Calculated properties

crystal & symmetry & system & method & remark & result \\
\hline
ordered Zr0.75Ti0.25O2 & I-42m, #121 & neutral O vacancy (4-fold site), 24-atom cell & PBE & - & largest atomic shift in the host crystal 0.208 angstrom \\
ordered Mg0.5Zn0.5O & P3m1, #156 & (11-20) face, 6.5 Å film & PBE0@PBE & - & ionization potential 7.66 eV \\
TiW2 & Fmmm, #69 & (100) face, 9.5 Å film & PBE & - & work function φ 4.07 eV \\
ScNbSiGe & Pmc21, #26 & - & MACE-MPA-0 (machine-learned potential) & - & heat of formation -0.60 eV atom⁻¹ \\
ZrSiC2 & P3m1, #156 & (11-20) face, 6.6 Å film & HSE06 & doubtful: the cells may differ in a second way, such as a distortion that only some of them made, so their differences needn't come from the stated change & calculated lowest direct band-gap energy E_dir 1.256 eV \\
Mg3NP & Pnma, #62 & (100) face, 8.9 Å film & PBE & - & calculated E_gap 0.98 eV \\
Nb5VN3 & Cm, #8 & (010) face, 18.2 Å film & PBE & - & work function φ 3.82 eV \\
Te & Pm-3m & (001) surface, 9.6 Å film & r²SCAN & - & average DOS within approximately ±0.2 eV of the Fermi level 0.641 states/eV per atom \\
LaPdCu4 & R3m, #160 & In replacing Pd, 1 in 4 & PBEsol & - & lattice parameter a 5.012 angstrom; unit cell dimension c 13.17 angstrom; average nearest-neighbor distance at the 12-coordinate dopant site 2.844 angstrom; volumetric strain based on volume per atom 2.261 % \\
ordered Hf0.25Ti0.75O2 & Cm, #8 & Sb replacing Ti (site 3 of 3), 16.7% Sb & MS2 & - & total magnetization of the cell 0.996 μ_B; largest single-site spin moment (m_max) 0.249 μ_B \\
polar orthorhombic ZrO2 & - & (100) face, 10.5 Å film & PBE & doubtful: the cells may differ in a second way, such as a distortion that only some of them made, so their differences needn't come from the stated change & ionization potential 7.29 eV \\
NbSnS4 & C2/m, #12 & - & PBE+D3(BJ) & - & mean atomic volume 21.0 A^3/atom \\